compound & case & theory & remark & peak cross-section of the O K-edge absorption (1st of 2 peaks) [Mb] & peak cross-section of the O K-edge absorption (2nd of 2 peaks) [Mb] \\
\hline
low-density amorphous InGaZnO4 (5.53 g/cm³) & O atom (neighbours Zn at 1.98 Å (which has 4 O), Zn at 2.00 Å (4 O), In at 2.16 Å (5 O), In at 2.20 Å (6 O)), melt-quench model no. 7, without defects, 1 eV smearing, energy calibration from the experimental ZnO peak position & r²SCAN with half a core hole & not checked against measurements; a learned potential made the glass & 1.01 & 1.32 \\